DFT results

- Sr$_{3}$GaN$_{3}$ (space group P2$_{1}$/c), (100)-oriented surface: r2SCAN+rVV10 VBM depth below vacuum 2.1 eV
- Ti$_{3}$Sn$_{8}$GeO$_{16}$ (space group C222): r²SCAN surface energy weighted by Wulff facet area fractions 0.35 J m-2, dominant facet family's share of the equilibrium crystal shape (ECS) area 29 %, flatness of the equilibrium crystal habit 1.04, degree of elongation of the equilibrium particle shape 2.72, sphericity of the equilibrium crystal shape 0.82, formation energy E$_{f}$ of 5 nm NPs -1.982 eV/atom
- Hf$_{2}$Zr$_{4}$Ru$_{5}$Pt$_{2}$ (space group I4/mmm), (001)-oriented surface, slab: large: BEEF-vdW, on RPBE's structures adsorption energy ΔE_H calculated with the BEEF-vdW functional -0.26 eV, adsorption energy ΔE$_{ads}$ of OH calculated with the BEEF-vdW functional 0.07 eV, ΔΔE_ads(H − OH) from DFT with BEEF-vdW -0.32 eV
- Na$_{2}$Ti$_{2}$CO$_{2}$ (space group R-3m): a learned potential, on a structure that the potential relaxed and DFT didn't volume of the MLFF-optimized structure without DFT optimization 12.65 Å3/atom, MLIP formation energy (MLIP-relaxed structure, no DFT relaxation) -1.785 eV/atom, machine-learned force field energy above the hull of competing phases (MLFF-optimised geometry, not optimised by DFT) 62 meV per atom
- GeSi$_{17}$C$_{18}$ (space group Pm), (010)-oriented surface, against: water: band alignment (HSE06, as a correction to r2SCAN+rVV10) HSE06 driving force for photocatalytic H₂ evolution at pH 7 0.81 eV, E(O₂/H₂O) − E$_{V}$ (HSE06, pH 7) 0.99 eV, minimum HSE06 band-edge margin of the lowest-energy surface for straddling the water redox potentials at neutral pH 0.81 eV
- ZrNi$_{4}$Ge$_{2}$ (space group P4$_{2}$/mnm): LDA incompressibility 204 GPa
- ErTmAu$_{2}$ (space group Fm-3m): r²SCAN calculated density 13.80 g/cm3, signed distance to the hull of all other phases (positive above) 30 meV per atom, density of states at the Fermi energy 0.49 per eV per atom
- Ba$_{7}$GdZr$_{2}$Ti$_{6}$O$_{23}$N (space group Cm): r²SCAN G 74 GPa, Young's modulus 184 GPa
- RhPb2 (space group I4/mcm), (110) surface: r²SCAN vacuum work function 4.0 eV
- Hf$_{3}$TaC$_{4}$ (space group C2/m): r²SCAN G 215 GPa, Young's modulus 510 GPa
- 2H-LiTaS$_{2}$: r2SCAN+rVV10 volume 16 Å3/atom
- Li3Sr8Cu2Si4I2Cl3 (space group R-3m): r2SCAN+rVV10 calculated density 3.72 g/cm3, cohesive energy of the solid 3.64 eV/atom
- RbWO$_{3}$ (space group Pm-3m), (211)-oriented surface: r²SCAN vacuum work function 2.6 eV
- MgSeO$_{4}$·3H$_{2}$O (space group P2$_{1}$3): r²SCAN heat of formation -1.3 eV/atom
- LiAg$_{2}$GaAl$_{2}$O$_{6}$ (space group R-3m), (01-18)-oriented surface: r²SCAN (remark: may be polar) surface formation energy 1.9 J m-2
- σ-Ni$_{2}$P$_{2}$O$_{7}$, point defect V$_\text{Ni}^{0}$: r2SCAN+U ΔM$_{tot}$ per vacancy 1.97 Bohr magnetons
- SrTa$_{2}$O$_{6}$ (space group Pnma): HSE calculated energy gap 4.9 eV; vs experimental value: band gap 4.4 eV (orthorhombic)
- Cd$_{2}$SF$_{2}$ (space group P4$_{2}$/nmc): r2SCAN+rVV10 calculated density 5.47 g/cm3, signed distance to the hull of all other phases (positive above) 39 meV per atom, cohesive energy of the solid 3.29 eV/atom
- MgGaAl (space group Pnma), (210)-oriented surface, slab: large: the study of adsorption in BEEF-vdW (on RPBE's structures) BEEF-vdW error estimate for E$_{ads}$(Cl) 0.19 eV, standard deviation σ$_{BEEF}$ of the binding energy of adsorbed OH 0.33 eV, BEEF-vdW error estimate for the adsorption energy of Cl relative to that of OH 0.16 eV
- Pb$_{7}$Bi$_{3}$Te$_{8}$ (space group P-3m1): r²SCAN volume 35 Å3/atom
- Zr$_{2}$N$_{2}$Te (space group I4/mmm): r2SCAN+rVV10 incompressibility 107 GPa
- Li$_{2}$Ga$_{2}$Ge$_{2}$Si$_{8}$Se$_{3}$ (space group P-3m1): HSE calculated energy gap 0.1 eV
- Y$_{2}$S$_{3}$ (space group Fddd), (100)-oriented surface: r2SCAN+rVV10 surface formation energy 0.7 J m-2
- tungsten manganese carbide (W₅MnC₆) (space group P6̄2m): r²SCAN volume 10 Å3/atom